Calculated properties

When ScTi<sub>2</sub>N<sub>3</sub> (space group P-3m1) is calculated with anisotropic Eliashberg theory in PBEsol, the superconducting temperature by anisotropic Eliashberg theory is 3.5 K.
When Ba<sub>2</sub>Ta<sub>5</sub>O<sub>9</sub> (space group P4/mmm) is calculated with anisotropic Eliashberg theory in PBEsol, the superconducting temperature by anisotropic Eliashberg theory is 0.1 K.